DFT results

Formula  Case  Method  Remark  Result
GaN  As(N)-Mn(Ga) complex, minimum-energy configuration at every charge state  HSE06  not checked against measurements  relaxation volume (charge -1, Fermi level at the valence band top) 20.4 Å³; relaxation volume (charge -1, Fermi level at the conduction band bottom) 14.3 Å³; slope of the formation energy with tensile biaxial strain in the (001) plane (charge -1, Fermi level at the valence band top) -395 meV/%; slope of the formation energy with tensile strain under uniaxial stress along [100] (charge -1, Fermi level at the valence band top) -134 meV/%
CHCO on Ir(100)  -  rev-vdW-DF2  -  shortest bond from adsorbate C to surface Ir 2.08 Å; C-H bond length within the adsorbate 1.10 Å; C-C bond length within the adsorbate 1.48 Å; C-O bond length within the adsorbate 1.21 Å